| crystal | method | remark | result |
|---|---|---|---|
| silicon-nitrogen glass (91 at.% Si and 9 at.% N, mass density 2.375 g cm⁻³) | r²SCAN+rVV10 | a learned potential made the glass | Young's modulus 125 GPa; mean coordination 3.88; mean bond length 2.280 Å; formation energy 0.115 eV/atom; pressure -0.61 GPa |
| BCH glass (atomic ratio B:C:H = 25:48:27, mass density 2.007 g cm⁻³) | r²SCAN+rVV10 | a learned potential made the glass | Young's modulus 180 GPa; mean coordination 3.66; mean bond length 1.568 Å; formation energy 0.248 eV/atom; pressure 4.2 GPa |
| silicon-carbon-nitrogen glass (63 at.% Si, 25 at.% C and 12 at.% N, mass density 2.254 g cm⁻³) | r²SCAN+rVV10 | a learned potential made the glass | Young's modulus 137 GPa; mean bond length 2.035 Å; formation energy 0.0777 eV/atom; pressure -5.5 GPa |
| SiBNH glass (atomic ratio Si:B:N:H = 45:29:19:7, mass density 2.427 g cm⁻³) | r²SCAN+rVV10 | a learned potential made the glass | Young's modulus 154 GPa; mean coordination 4.03; mean bond length 1.957 Å; formation energy -0.134 eV/atom; pressure 1.3 GPa |
| amorphous Si86N14 at 2.246 g/cm³ | r²SCAN+rVV10 | a learned potential made the glass | Young's modulus 119 GPa; mean bond length 2.253 Å; formation energy 0.0279 eV/atom; pressure -3.7 GPa |
| SiCNH glass (atomic ratio Si:C:N:H = 55:21:11:13, mass density 2.528 g cm⁻³) | r²SCAN+rVV10 | a learned potential made the glass | Young's modulus 167 GPa; mean bond length 2.010 Å; formation energy -0.0224 eV/atom; pressure -0.85 GPa |
| SiCNH glass (atomic ratio Si:C:N:H = 47:16:26:11, mass density 2.764 g cm⁻³) | r²SCAN+rVV10 | a learned potential made the glass | Young's modulus 220 GPa; mean bond length 1.886 Å; formation energy -0.397 eV/atom; pressure -0.87 GPa |
| Si<sub>0.161</sub>C<sub>0.839</sub>:H glass (38 at.% H, mass density 2.538 g cm⁻³) | r²SCAN+rVV10 | a learned potential made the glass | Young's modulus 272 GPa; mean bond length 1.650 Å; pressure 21 GPa |
| amorphous Si59N36H5 at 2.569 g/cm³ | r²SCAN+rVV10 | a learned potential made the glass | Young's modulus 160 GPa; mean coordination 3.65; mean bond length 1.988 Å; formation energy -0.510 eV/atom; pressure -2.2 GPa |
| silicon-nitrogen glass (89 at.% Si and 11 at.% N, mass density 2.512 g cm⁻³) | r²SCAN+rVV10 | a learned potential made the glass | Young's modulus 128 GPa; mean coordination 3.89; mean bond length 2.244 Å; formation energy 0.0750 eV/atom; pressure 2.6 GPa |
| Si–C–O–H glass (31 at.% Si, 53 at.% C, 10 at.% O and 6 at.% H, mass density 2.655 g cm⁻³) | r²SCAN+rVV10 | a learned potential made the glass | Young's modulus 217 GPa; mean bond length 1.762 Å; formation energy -0.0778 eV/atom; pressure 2.5 GPa |
| boron-carbon glass (50 at.% B and 50 at.% C, mass density 2.332 g cm⁻³) | r²SCAN+rVV10 | a learned potential made the glass | Young's modulus 292 GPa; mean coordination 3.82; mean bond length 1.614 Å; formation energy 0.358 eV/atom; pressure -3.7 GPa |
| SiNH glass (atomic ratio Si:N:H = 53:30:17, mass density 2.178 g cm⁻³) | r²SCAN+rVV10 | a learned potential made the glass | Young's modulus 108 GPa; mean coordination 3.61; mean bond length 1.991 Å; formation energy -0.430 eV/atom; pressure -1.9 GPa |
| SiNH glass (atomic ratio Si:N:H = 57:17:26, mass density 2.243 g cm⁻³) | r²SCAN+rVV10 | a learned potential made the glass | Young's modulus 96.3 GPa; mean bond length 2.110 Å; formation energy -0.156 eV/atom; pressure 2.1 GPa |
| Si<sub>0.337</sub>C<sub>0.663</sub>:H glass (17 at.% H, mass density 2.582 g cm⁻³) | r²SCAN+rVV10 | a learned potential made the glass | Young's modulus 237 GPa; mean bond length 1.793 Å; formation energy 0.274 eV/atom; pressure 2.4 GPa |
| Si<sub>0.408</sub>C<sub>0.592</sub>:H glass (29 at.% H, mass density 2.321 g cm⁻³) | r²SCAN+rVV10 | a learned potential made the glass | Young's modulus 187 GPa; mean bond length 1.869 Å; formation energy 0.0533 eV/atom; pressure -0.63 GPa |
| SiNH glass (atomic ratio Si:N:H = 52:22:26, mass density 2.516 g cm⁻³) | r²SCAN+rVV10 | a learned potential made the glass | Young's modulus 134 GPa; mean coordination 3.73; mean bond length 2.017 Å; formation energy -0.258 eV/atom; pressure 6.1 GPa |
| Si<sub>0.288</sub>C<sub>0.712</sub>:H glass (27 at.% H, mass density 2.401 g cm⁻³) | r²SCAN+rVV10 | a learned potential made the glass | Young's modulus 182 GPa; mean coordination 3.71; mean bond length 1.761 Å; formation energy 0.254 eV/atom; pressure 7.1 GPa |
| SiBH glass (atomic ratio Si:B:H = 20:56:24, mass density 1.552 g cm⁻³) | r²SCAN+rVV10 | a learned potential made the glass | Young's modulus 59.5 GPa; mean coordination 5.42; mean bond length 1.904 Å; formation energy 0.172 eV/atom; pressure -1.8 GPa |
| amorphous Si49C40H11 at 2.428 g/cm³ | r²SCAN+rVV10 | a learned potential made the glass | Young's modulus 190 GPa; mean bond length 1.961 Å; formation energy 0.180 eV/atom; pressure -7.5 GPa |
| amorphous B42N37H21 at 2.910 g/cm³ | r²SCAN+rVV10 | a learned potential made the glass | Young's modulus 488 GPa; mean coordination 3.82; mean bond length 1.538 Å; formation energy -0.613 eV/atom; pressure 23 GPa |
| SiH glass (atomic ratio Si:H = 77:23, mass density 2.113 g cm⁻³) | r²SCAN+rVV10 | a learned potential made the glass | Young's modulus 84.6 GPa; mean bond length 2.344 Å; formation energy 0.223 eV/atom; pressure 1.4 GPa |
| Si₂C₃NH₄ glass (mass density 2.137 g cm⁻³) | r²SCAN+rVV10 | a learned potential made the glass | Young's modulus 124 GPa; mean coordination 3.71; mean bond length 1.782 Å; formation energy -0.154 eV/atom; pressure 2.8 GPa |
| CH glass (atomic ratio C:H = 53:47, mass density 1.831 g cm⁻³) | r²SCAN+rVV10 | a learned potential made the glass | Young's modulus 115 GPa; mean coordination 3.45; mean bond length 1.472 Å; formation energy 0.0992 eV/atom; pressure 10 GPa |